Computed values

compound & space group & system & method & remark & result & expt. \\
\hline
Fe3Ni4Ir & C2/m & 193Ir Mössbauer spectrum & DFT-r2SCAN & - & quadrupole splitting ΔE$_Q$ of Ir 0.83 mm/s; main component V$_{zz}$ of the EFG tensor at Ir 4.99 ×10²¹ V/m²; η$_Q$(Ir) 0.68 & - \\
monoclinic SnO(SO$_4$) & C2/c & T = 300 K & DFT-r2SCAN & - & κ$_{ph}$ 3.3 W/(m·K); isotope-pure lattice thermal conductivity (LTC) 3.3 W/(m·K); polycrystalline lattice thermal conductivity (100 nm grain size) 2.7 W/(m·K); lattice thermal diffusivity α$_L$ 1.6 mm²/s; heat-capacity-weighted relative anharmonic linewidth (% of phonon frequency) 2.9 & - \\
rhombohedral Mg$_4$Au$_2$Sn & R$\bar{3}$m & - & DFT-r2SCAN & - & main component V$_{zz}$ of the EFG tensor at Au 5.48 ×10²¹ V/m²; η$_Q$(Au) 0.00; unsigned quadrupole coupling constant (QCC) of Au 72.5 MHz; maximum gold nuclear quadrupole resonance (NQR) frequency 36.2 MHz & - \\
tetragonal Zr$_2$MnNi$_9$ & P4/mmm & - & r²SCAN + SOC & - & magnetic anisotropy constant K -0.067 MJ/m³; magnetic anisotropy energy (MAE) -0.031 meV per magnetic atom & - \\
tetragonal Cu$_2$S (copper(I) sulfide) & P4$_3$2$_1$2 & - & GW (G0W0@r²SCAN) & - & computed band-gap energy 1.42 eV & Cu2S (chalcocite, P21/c): band gap 1.2 eV (direct) \\
Cs2IrH4F10 & P21/c & - & DFT-r2SCAN & - & unsigned quadrupole coupling constant (QCC) of Ir 800 MHz; maximum iridium nuclear quadrupole resonance (NQR) frequency 405 MHz & - \\
orthorhombic BaSr$_2$O$_3$ & Immm & Sr self-interstitial, under the most favorable growth conditions for the defect & r²SCAN with HSE06 band edges & further charges may be stable & formation energy (charge +2, Fermi level at VBM) -1.15 eV & - \\
tetragonal LaY$_3$Mg$_4$ & P4/mmm & - & DFT-r2SCAN & - & main component V$_{zz}$ of the EFG tensor at La -1.19 ×10²¹ V/m²; η$_Q$(La) 0.00; unsigned quadrupole coupling constant (QCC) of La 5.91 MHz; maximum lanthanum nuclear quadrupole resonance (NQR) frequency 1.27 MHz & - \\
orthorhombic YSc$_2$PtAu$_2$In$_3$ & Amm2 & recoil-free γ-ray resonance absorption by gold-197 & DFT-r2SCAN & - & quadrupole splitting ΔE$_Q$ of Au 2.88 mm/s; main component V$_{zz}$ of the EFG tensor at Au 27.1 ×10²¹ V/m²; η$_Q$(Au) 0.15 & - \\
orthorhombic Na$_3$Y(CO$_3$)$_3$ & Ama2 & - & DFT-r2SCAN & - & RMS atomic displacement (C, a axis, 298 K) 0.092 angstrom; rms displacement of C along the b axis at 298 K 0.091 angstrom; rms displacement of C along c at 298 K 0.092 angstrom; RMS atomic displacement (O, a axis, 298 K) 0.117 angstrom; rms displacement of O along the b axis at 298 K 0.105 angstrom; rms displacement of O along c at 298 K 0.120 angstrom & - \\
orthorhombic Sr$_2$ZnPdO$_5$ & Cmc2$_1$ & Pd antisite on the Zn site & r²SCAN with HSE06 band edges & - & N$_{unpaired}$ (q = +2) 0.00 & - \\
Fm-3m PbSe(110) on Cmcm Ta3N5(001) & - & - & r²SCAN+rVV10 with HSE06 band edges & this method missed its lab check & conduction-band edge of PbSe above that of Ta$_3$N$_5$ -1.22 eV & - \\
orthorhombic PbB$_5$O$_7$F$_3$ & Cmc2$_1$ & T = 300 K & DFT-r2SCAN & - & percentage share of four-phonon interactions in the scattering of heat-conducting phonons 14; percentage of κ$_{lat}$ carried by phonon coherences 24 & - \\
wurtzite GaN & P63mc & F on N's site, in the growth that favours it most & r²SCAN with HSE06 band edges & further charges may be stable & formation energy (E$_F$ = E$_g$/2) 1.07 eV & - \\
TiO2-II & Pbcn & Al on Ti's site & r²SCAN with HSE06 band edges & - & reorganization energy for electron capture by the q = 0 defect 1.06 eV & - \\
tetragonal BaAu$_2$O$_4$ & I4$_1$/a & substitutional Y on the Ba site, μ$_i$ fixed by the host's decomposition phases & r²SCAN with HSE06 band edges & further charges may be stable & formation energy (E$_F$ = E$_g$/2) 1.61 eV & - \\